the tetragonal WRuN(1 0 0) surface (space group #129) (5.6 Å slab) was studied in DFT-r2SCAN, where its near-Fermi-level density of states (DOS, window half-width ≈ 0.2 eV) equals 0.872 states/eV per atom.